Computed values

compound  space group  case  functional  result
filled skutterudite NdFe4Sb12  -  121Sb Mössbauer effect  DFT-r2SCAN  Sb Mössbauer isomer shift with respect to InSb -0.62 mm/s; Sb quadrupole coupling constant 7.71 mm/s; main component V_zz of the EFG tensor at Sb -17.6 ×10²¹ V/m²; Sb quadrupolar asymmetry parameter η_Q 0.45
Ni21Sb2P6  No. 225  121Sb Mössbauer effect  DFT-r2SCAN  Sb Mössbauer isomer shift with respect to InSb 0.67 mm/s; Sb quadrupole coupling constant 0.00 mm/s
LiMgPdSb  F-43m  121Sb Mössbauer spectrum  DFT-r2SCAN  Sb Mössbauer isomer shift with respect to InSb 1.71 mm/s; Sb quadrupole coupling constant 0.00 mm/s
CrSnSbO6  No. 102  121Sb Mössbauer effect  DFT-r2SCAN  Sb Mössbauer isomer shift with respect to InSb 8.14 mm/s; Sb quadrupole coupling constant 2.06 mm/s; main component V_zz of the EFG tensor at Sb -4.69 ×10²¹ V/m²; Sb quadrupolar asymmetry parameter η_Q 0.59
La3Bi2Sb  No. 71  121Sb Mössbauer effect  r2SCAN+rVV10  Sb Mössbauer isomer shift with respect to InSb 1.08 mm/s; Sb quadrupole coupling constant -0.29 mm/s; main component V_zz of the EFG tensor at Sb 0.66 ×10²¹ V/m²; Sb quadrupolar asymmetry parameter η_Q 0.43
Pd3Pt4Sb  No. 139  121Sb Mössbauer effect  DFT-r2SCAN  Sb Mössbauer isomer shift with respect to InSb 1.45 mm/s; Sb quadrupole coupling constant 0.94 mm/s; main component V_zz of the EFG tensor at Sb -2.14 ×10²¹ V/m²; Sb quadrupolar asymmetry parameter η_Q 0.00
LaRhPdSnSb  P4/nmm  121Sb Mössbauer spectrum  DFT-r2SCAN  Sb Mössbauer isomer shift with respect to InSb 2.12 mm/s; Sb quadrupole coupling constant -0.34 mm/s; main component V_zz of the EFG tensor at Sb 0.78 ×10²¹ V/m²; Sb quadrupolar asymmetry parameter η_Q 0.00
La2Au3Sb  No. 25  121Sb Mössbauer effect  DFT-r2SCAN  Sb Mössbauer isomer shift with respect to InSb 1.25 mm/s; Sb quadrupole coupling constant 9.23 mm/s; main component V_zz of the EFG tensor at Sb -21.0 ×10²¹ V/m²; Sb quadrupolar asymmetry parameter η_Q 0.32
Zr4InSbN2  P-6m2  121Sb Mössbauer spectrum  DFT-r2SCAN  Sb Mössbauer isomer shift with respect to InSb 0.84 mm/s; Sb quadrupole coupling constant 5.00 mm/s; main component V_zz of the EFG tensor at Sb -11.4 ×10²¹ V/m²; Sb quadrupolar asymmetry parameter η_Q 0.00
SbNSe  P21/c  121Sb Mössbauer spectrum  r2SCAN+rVV10  Sb Mössbauer isomer shift with respect to InSb -3.74 mm/s; Sb quadrupole coupling constant 11.94 mm/s; main component V_zz of the EFG tensor at Sb -27.2 ×10²¹ V/m²; Sb quadrupolar asymmetry parameter η_Q 0.63
Sr6SbSe4  Cmcm  121Sb Mössbauer spectrum  r2SCAN+rVV10  Sb Mössbauer isomer shift with respect to InSb 1.33 mm/s; Sb quadrupole coupling constant 6.21 mm/s; main component V_zz of the EFG tensor at Sb -14.2 ×10²¹ V/m²; Sb quadrupolar asymmetry parameter η_Q 0.81
Sc4CSb2  I4/mmm  121Sb Mössbauer spectrum  DFT-r2SCAN  Sb Mössbauer isomer shift with respect to InSb 1.78 mm/s; Sb quadrupole coupling constant 2.38 mm/s; main component V_zz of the EFG tensor at Sb -5.42 ×10²¹ V/m²; Sb quadrupolar asymmetry parameter η_Q 0.00
CsSbO3  R-3  121Sb Mössbauer spectrum  r2SCAN+rVV10  Sb Mössbauer isomer shift with respect to InSb 7.61 mm/s; Sb quadrupole coupling constant -0.58 mm/s; main component V_zz of the EFG tensor at Sb 1.32 ×10²¹ V/m²; Sb quadrupolar asymmetry parameter η_Q 0.00
6H-perovskite Ba3MgSb2O9  -  121Sb Mössbauer effect  DFT-r2SCAN  Sb Mössbauer isomer shift with respect to InSb 7.86 mm/s; Sb quadrupole coupling constant -0.94 mm/s; main component V_zz of the EFG tensor at Sb 2.13 ×10²¹ V/m²; Sb quadrupolar asymmetry parameter η_Q 0.00
Y5SbTe5  No. 12  121Sb Mössbauer effect  r2SCAN+rVV10  Sb Mössbauer isomer shift with respect to InSb 1.71 mm/s; Sb quadrupole coupling constant -1.43 mm/s; main component V_zz of the EFG tensor at Sb 3.27 ×10²¹ V/m²; Sb quadrupolar asymmetry parameter η_Q 0.12
Pu2SbTe  No. 123  121Sb Mössbauer effect  r2SCAN+rVV10  Sb Mössbauer isomer shift with respect to InSb 1.27 mm/s; Sb quadrupole coupling constant -0.53 mm/s; main component V_zz of the EFG tensor at Sb 1.21 ×10²¹ V/m²; Sb quadrupolar asymmetry parameter η_Q 0.00
BiSbOSe2  P4/nmm  121Sb Mössbauer spectrum  r2SCAN+rVV10  Sb Mössbauer isomer shift with respect to InSb -5.70 mm/s; Sb quadrupole coupling constant 4.94 mm/s; main component V_zz of the EFG tensor at Sb -11.3 ×10²¹ V/m²; Sb quadrupolar asymmetry parameter η_Q 0.00
Y6SbAs2Se3  C2/m  121Sb Mössbauer spectrum  r2SCAN+rVV10  Sb Mössbauer isomer shift with respect to InSb 1.68 mm/s; Sb quadrupole coupling constant -0.70 mm/s; main component V_zz of the EFG tensor at Sb 1.59 ×10²¹ V/m²; Sb quadrupolar asymmetry parameter η_Q 0.37
Ca2ScSbO6  No. 14  121Sb Mössbauer effect  DFT-r2SCAN  Sb Mössbauer isomer shift with respect to InSb 8.49 mm/s; Sb quadrupole coupling constant 0.61 mm/s; main component V_zz of the EFG tensor at Sb -1.39 ×10²¹ V/m²; Sb quadrupolar asymmetry parameter η_Q 0.79
Ti4NbSiSb2  No. 140  121Sb Mössbauer effect  DFT-r2SCAN  Sb Mössbauer isomer shift with respect to InSb 2.25 mm/s; Sb quadrupole coupling constant -6.52 mm/s; main component V_zz of the EFG tensor at Sb 14.9 ×10²¹ V/m²; Sb quadrupolar asymmetry parameter η_Q 0.45
Sc8Sb3PTe4  No. 166  121Sb Mössbauer effect  DFT-r2SCAN  Sb Mössbauer isomer shift with respect to InSb 1.54 mm/s; Sb quadrupole coupling constant 0.19 mm/s; main component V_zz of the EFG tensor at Sb -0.44 ×10²¹ V/m²; Sb quadrupolar asymmetry parameter η_Q 0.26
RbCaSb  No. 129  121Sb Mössbauer effect  r2SCAN+rVV10  Sb Mössbauer isomer shift with respect to InSb 1.34 mm/s; Sb quadrupole coupling constant -1.77 mm/s; main component V_zz of the EFG tensor at Sb 4.03 ×10²¹ V/m²; Sb quadrupolar asymmetry parameter η_Q 0.00
Ga4BiSb2Te  No. 121  121Sb Mössbauer effect  r2SCAN+rVV10  Sb Mössbauer isomer shift with respect to InSb -0.04 mm/s; Sb quadrupole coupling constant -0.59 mm/s; main component V_zz of the EFG tensor at Sb 1.34 ×10²¹ V/m²; Sb quadrupolar asymmetry parameter η_Q 0.00
Na3Sr2EuBiSb2  No. 38  121Sb Mössbauer effect  r2SCAN+rVV10  Sb Mössbauer isomer shift with respect to InSb 1.48 mm/s; Sb quadrupole coupling constant -0.35 mm/s; main component V_zz of the EFG tensor at Sb 0.80 ×10²¹ V/m²; Sb quadrupolar asymmetry parameter η_Q 0.36